Computed values

PET-OMAD-S (machine-learned potential) gives Sn6Te2Se3 (C2) (remark: doubtful: the cell and its end members may not have kept one structure) an enthalpy of mixing ΔH_mix from the C2/m end members Sn6Se5 and Sn6Te5 of -1.368 meV per atom.